| Compound | Space group | Case | Method | Remark | Result |
|---|---|---|---|---|---|
| non-crystalline In–Ga–Zn oxide with [In]:[Ga]:[Zn] = 2:1:3 | - | Zn atom (bonded to 4 O at 1.92 to 2.05 Å), defect-free, melt-quenched sample 6 | LAK on r2SCAN geometries | such values missed their lab check; a learned potential made the glass | electric quadrupole interaction constant C_Q(⁶⁷Zn) 15.3 MHz |
| H_i defect in amorphous In-Nb oxide, cation ratio In:Nb = 5:1 | - | electron chemical potential at the CBM, 12 sampled sites that can bind excess electrons | HSE06 (relaxed in HSE06) | a learned potential made the glass; not checked against measurements; single trapped electrons weren't searched, and may be lower in hybrids | site fraction with stable q = +1 100 % |
| monoclinic HfO$_2$ | - | ($\mathrm{H_{i}}$ + $\mathrm{Ba_{Hf}}$) complex, total magnetic moment 0 μB for q = +1 and 1 μB for q = 0 | HISS + one-dimensional multiphonon theory with HSE06 coupling | a lower electronic state was found; one charge is never the lowest (negative U); the carrier changes its orbital on the way; the host also self-traps holes; such values missed their lab check badly, and real capture can be far faster | σ$_p$(T = 300 K) for direct multiphonon capture of a hole at a defect of charge 0 3.5e-17 cm² |
| unfunctionalized RuAl(110) | - | ordered monolayer of the phosphonic acid C6H7O3P (R-PO(OH)2 → RPO3* + H2, R = phenyl), packing density 3.19 molecules/nm², 2 per supercell | BEEF-vdW on rev-vdW-DF2 geometries | not checked against measurements; r2SCAN+rVV10's magnetism here may be an artefact; the molecules pull a cation off the surface, and may etch it | energy change per molecule on reaction of the gas with the uncoated surface (negative if energy is released) -2.41 eV |
| TiSi$_2$ | No. 63 | iodine interstitial migration, I displacing Si from its lattice site at rest, top saddle point for migration within (010), 2 Ti + 8 Si neighbours, Si host atoms off their ideal sites | DFT (r2SCAN) | - | d$_{min}$(I-Ti) 2.57 Å; d$_{min}$(I-Si) 2.68 Å; off-center displacement of I from the vacancy at the nearest ideal Si site 1.25 Å; site-to-site distance d for the I jump 2.12 Å |
| amorphous In-Zn oxide (In:Zn = 1:3) | - | O atom (of a hydroxyl; neighbours Zn at 1.94 Å (which has 4 O), In at 2.06 Å (6 O); H at 0.999 Å; 1.0 Å from the defect) at interstitial H (charge +1; as a hydroxyl; nearest metals Zn at 2.3 Å, Zn at 2.5 Å, In at 2.6 Å, In at 2.9 Å and Zn at 2.9 Å) | LAK ΔSCF on r2SCAN geometries | a learned potential made the glass; includes a lasting rearrangement of the glass; without the cell's charged background, about 0.2 eV higher per unit of positive charge | O 1s core-level shift (CLS) from the mean O binding energy in the pristine film 0.95 eV |
| low-density a-InGaZnO$_4$ model with ρ = 4.75 g·cm⁻³ | - | O atom (of those within 4 Å) whose 1s level changes most at an O vacancy holding two H (charge 0) | DFT (r2SCAN) | such values missed their lab check; a learned potential made the glass; some sites include a lasting rearrangement of the glass | site-averaged magnitude of C_Q for ¹⁷O (10 sites) 4.24 MHz; minimum absolute nuclear quadrupole coupling constant C_Q of oxygen-17 among 10 sites 2.28 MHz; ¹⁷O C_Q magnitude (max of 10 sites) 5.42 MHz; variability (1 SD) in the magnitude of the ¹⁷O QCC (C_Q) across 10 sites 1.14 MHz |
| CoCp2 adsorbed on fluorinated monoclinic ZrO2(-111), with 18.0 F per nm² | - | molecular adsorption, coverage 0.75 nm⁻² | r2SCAN+rVV10 | the gap nearly closes, so it's sensitive to the cell and method; the surface is metastable, as it has a lower form; a bond of the surface opens | shortest nonbonded distance from H of the adsorbed species to Zr of the substrate surface 3.23 Å; largest change in cobalt-carbon bond length on adsorption -0.100 Å; largest change in C-C bond length on adsorption 0.022 Å |
| bare AlN(10-10) | - | surface Al atom (bonded to 3 N, and to O of the adsorbate; level with the adsorbate-free surface's top heavy atom) beside intact adsorbed N2O, coverage 1.08 per nm² | PBEsol ΔSCF on r2SCAN+rVV10 geometries | its lab check passed, but had no case like this; its calibration, in a metal, may not carry over | Al 2p3/2 binding energy (referenced to the vacuum level of the adsorbate-free surface, calibrated to one measured line) 78.16 eV |
| thermal ALD of NiSi on Ni/Si-terminated NiSi(111) from Ni(iPr-amd)2, then SiHCl3, then H2 | - | doses: 10 Pa for 2 s then 100 Pa for 10 s then 100 Pa for 10 s, with 5 s purges, iPr-amd: N,N'-diisopropylacetamidinate | a mean-field microkinetic model on optB88-vdW//rev-vdW-DF2 (worse than guessing on published processes) | this model missed its lab check; growth from the precursor alone may be false; the precursor already loosens a ligand as it lands; the model has no sink for the precursor's carbon, so any that stays limits growth; no growth of NiSi, with solid C favoured; that may be false, as this functional puts deposition too far uphill | net growth per cycle of nickel at a deposition temperature of 100 °C 0.0062 atoms/nm² |
| gaseous ZnMe(NHMe) | - | name: methyl(methylamido)zinc | binary-encounter-Bethe (BEB) theory on G0W0 levels//ωB97X-D3(BJ) | this method missed its lab check | total electron ionization (EI) cross-section maximum 12.0 Å² |
| CO adsorbed on the (10$\bar{1}$1) facet of Ni$_2$Al$_3$ with Al as the terminating layer | - | - | rev-vdW-DF2 | - | shortest interfacial C–Al bond, adsorbate C to surface Al 1.94 Å; shortest interfacial O–Al bond, adsorbate O to surface Al 1.91 Å; C–O bond distance in the adsorbate 1.48 Å |
| gas-phase dissociative electron attachment e⁻ + PtCp2 → PtCp⁻ + Cp | - | - | r2SCAN-D4//ωB97X-D3(BJ) | not checked against measurements | 0 K thermochemical threshold energy 1.85 eV |
| F_i defect in amorphous Ga-Zn oxide, cation ratio Ga:Zn = 1:2 | - | charge -1, as a fluoride ion, with F bonded to Zn at 2.05 Å, Zn at 2.05 Å, Zn at 2.09 Å, Zn at 2.44 Å | DFT (r2SCAN) | a learned potential made the glass | wavenumber of the highest harmonic normal mode of the defect in a frozen host 345 cm^-1; Bader charge q$_{Bader}$ of that F -0.80 e |
| non-crystalline In–Ga–Zn oxide with [In]:[Ga]:[Zn] = 1:2:1 | - | O atom (bonded to 1 In and 2 Ga; 3.25 Å from the defect) at an O vacancy (charge 0; the missing O was bonded to 1 In, 1 Ga and 1 Zn; nearest metals Ga at 1.6 Å, Zn at 1.8 Å, In at 2.5 Å, Zn at 3.2 Å and Ga at 3.3 Å) | DFT (r2SCAN) | such values missed their lab check; a learned potential made the glass | ¹⁷O NMR quadrupolar coupling parameter C_Q 6.17 MHz; electric field gradient asymmetry parameter 0.32 |
| aqueous-phase [Pt(C$_2$H$_3$N$_3$)(OH)$_4$(H$_2$O)] | - | octahedral, singlet, ligand bound by 1 ring N, protonated at ring N; ligand, in any protonation state: 1,2,4-triazole | ωB97M-V/SMD//B3LYP-D4 with no outer waters | - | Pt charge in Knizia's intrinsic atomic orbital scheme 1.71 e; intrinsic atomic orbital charge on the 1,2,4-triazole ligand 0.35 e; mean q$_{IAO}$ per OH ligand -0.56 e; IAO-derived charge of the aquo ligand 0.17 e; IAO charge on the most positive H 0.442 e |